r²SCAN + T-matrix and Boltzmann transport predicts that a Gd atom occupying a Ga lattice site (Gd_{Ga}) in GaInO₄Zn (space group R3m) (ordered cell, neutral defect density 1e20 cm⁻³) (remark: this method missed its lab check; the real, disordered material conducts heat much less well) has a mean phonon-defect scattering rate τ⁻¹ at a frequency of 0.5 THz of 0.017 ns⁻¹, a mean phonon-defect scattering rate τ⁻¹ at a frequency of 1 THz of 0.38 ns⁻¹, a mean phonon-defect scattering rate τ⁻¹ at a frequency of 1.5 THz of 3.8 ns⁻¹, a mean phonon-defect scattering rate τ⁻¹ at a frequency of 2 THz of 43 ns⁻¹, a mean phonon-defect scattering rate τ⁻¹ at a frequency of 3 THz of 61 ns⁻¹ and a mean phonon-defect scattering rate τ⁻¹ at a frequency of 4 THz of 31 ns⁻¹.
PBEsol (partly with r²SCAN force constants) + T-matrix and Boltzmann transport gives a Pt atom occupying an Al lattice site (Pt_{Al}) in alpha-Al₂O₃ (defect charge -3, Pt in a relaxed off-site position, scattering by free carriers excluded, 1e20 defects per cm³) (remark: the same calculation in r2SCAN missed its lab check on dopants that give free carriers; the defect's scattering is probably a little low) a mean phonon-defect scattering rate τ⁻¹ at a frequency of 2 THz of 43 ns⁻¹, a mean phonon-defect scattering rate τ⁻¹ at a frequency of 3 THz of 400 ns⁻¹, a mean phonon-defect scattering rate τ⁻¹ at a frequency of 4 THz of 270 ns⁻¹, a mean phonon-defect scattering rate τ⁻¹ at a frequency of 6 THz of 330 ns⁻¹, a mean phonon-defect scattering rate τ⁻¹ at a frequency of 8 THz of 270 ns⁻¹ and a mean phonon-defect scattering rate τ⁻¹ at a frequency of 12 THz of 290 ns⁻¹.
HSE06 (partly with r²SCAN force constants) + T-matrix and Boltzmann transport gives a La atom occupying a Ga lattice site (La_{Ga}) in α-GaN (defect charge +1, spin moment 1 μB, 1×10²⁰ defects per cm³, phonon-electron scattering not included) (remark: the same calculation in r2SCAN missed its lab check on dopants that give free carriers; the defect's scattering is probably a little low; leaves out scattering by the defect's spin or reorientation; rough, as its electronic state depends on the k-points) a mean phonon-defect scattering rate τ⁻¹ at a frequency of 1 THz of 0.80 ns⁻¹, a mean phonon-defect scattering rate τ⁻¹ at a frequency of 1.5 THz of 15 ns⁻¹, a mean phonon-defect scattering rate τ⁻¹ at a frequency of 2 THz of 160 ns⁻¹, a mean phonon-defect scattering rate τ⁻¹ at a frequency of 3 THz of 120 ns⁻¹, a mean phonon-defect scattering rate τ⁻¹ at a frequency of 4 THz of 60 ns⁻¹ and a mean phonon-defect scattering rate τ⁻¹ at a frequency of 6 THz of 67 ns⁻¹.
HSE06 (partly with r²SCAN force constants) + T-matrix and Boltzmann transport gives a B atom occupying a Se lattice site (B_{Se}) in cubic SeZn (defect charge -1, spin moment 2 μB, concentration 1·10²⁰ cm⁻³, neglecting scattering by free electrons and holes) (remark: the same calculation in r2SCAN missed its lab check on dopants that give free carriers; the defect's scattering is probably a little low; leaves out scattering by the defect's spin or reorientation; from a small supercell, whose images affect the defect strongly) a mean phonon-defect scattering rate τ⁻¹ at a frequency of 0.5 THz of 0.053 ns⁻¹, a mean phonon-defect scattering rate τ⁻¹ at a frequency of 1 THz of 0.90 ns⁻¹, a mean phonon-defect scattering rate τ⁻¹ at a frequency of 1.5 THz of 8.1 ns⁻¹, a mean phonon-defect scattering rate τ⁻¹ at a frequency of 2 THz of 43 ns⁻¹ and a mean phonon-defect scattering rate τ⁻¹ at a frequency of 3 THz of 67 ns⁻¹.